Calculated properties

NaAsTe2 (R3m) by PBEsol+D3(BJ) → average electron effective mass 0.11 m_0
As2OSeS (P1) by rVV10 → average electron effective mass 0.23 m_0
CuSiBiS (R3m) by TASK → average electron effective mass 0.21 m_0
ZnIr2Te4 (Fd-3m) by PBEsol → average electron effective mass 0.29 m_0
Na2CsNbO4 (I-42m) by PBEsol → average electron effective mass 0.61 m_0
Mg2GeSiAs4 (I-4) by PBEsol (remark: doubtful) → average electron effective mass 0.11 m_0
Sn2F3Br (Cmcm) by r²SCAN+SOC → average electron effective mass 0.49 m_0
Rb5H4Cl (Immm) by SOGGA → average electron effective mass 0.57 m_0
InAlS3 (R3c) by r2SCAN → average electron effective mass 0.17 m_0
Ga2AlIn2N5 (R3m) by PBEsol → average electron effective mass 0.09 m_0
CdZn3O4 (P-43m) by WC (remark: doubtful: the gap is so narrow that the bands may be inverted) → average electron effective mass 0.06 m_0
NaBiTe2 (R3m) by LDA → average electron effective mass 0.13 m_0
silver orthothiophosphate (I-42m) by HISS → average electron effective mass 0.26 m_0
Ca2ScNbO6 (Fm-3m) by LDA → average electron effective mass 0.55 m_0
CaGeBr4 (C2/m) by rVV10 → average electron effective mass 0.47 m_0
Li2Na2ZrS3Se (P1) by r2SCAN → average electron effective mass 0.92 m_0
RbNaMg2P2 (P4mm) by BEEF-vdW → average electron effective mass 0.19 m_0
CoIr3Sb4Se4 (R3) by MS-PBEl → average electron effective mass 0.42 m_0
YScGeO5 (C2/c) by rVV10 → average electron effective mass 0.45 m_0
BaBeGeO4 (Cm) by HLE17 → average electron effective mass 0.57 m_0
BaAl2SnO6 (P-3m1) by optB88-vdW → average electron effective mass 0.41 m_0
InAl3Sb2As2 (Cm) by HSE06 → average electron effective mass 0.11 m_0
Rb2PbSe2O8 (R-3m) by PBEsol → average electron effective mass 0.61 m_0
Fr2Ag3I2Br3 (C2/m) by GAM → average electron effective mass 0.27 m_0